crystal & space group & system & theory & result \\
\hline
Al2NP & P3m1 & - & DFT (LDA) & average volume per atom 14.6 A^3/atom \\
Ca4PBiO & I4mm & - & DFT (PBEsol) & calculated band-gap energy 1.05 eV \\
ordered Cd$_{0.5}$Zn$_{0.5}$O & P3m1 & - & DFT (PBE) & softest optical mode frequency at q = 0 (negative if unstable) 79.94 cm^-1 \\
Y2TaNbO8 & C2 & +1.2% biaxial strain in the (010) plane & SevenNet-l3i5 (machine-learned potential) & energy difference ΔE with respect to the unstrained lattice 3.301 meV/atom; mean in-plane stress σ$_{∥}$ (positive = tensile) 3.445 GPa \\
ordered CoNiSi$_{0.5}$Ge$_{1.5}$ & Pm & - & AM05 & DOS near E$_{F}$ (about ±0.2 eV) 0.379 states/eV per atom \\
AlB3N2P2 & Pmm2 & - & rVV10 & average volume per atom 13.7 A^3/atom \\
C$_{2}$Li$_{4}$N$_{3}$P & Amm2 & +1.2% strain applied along the [001] axis & DFT (PBEsol) & maximum first-shell bond length around carbon 1.245 Å; mean ε$_{trans}$ -0.538 % \\
F$_{2}$FeO$_{2}$Sb & C2/c & 6 GPa & DFT (r2SCAN) & magnetic moment per atom 0.00 μB/atom \\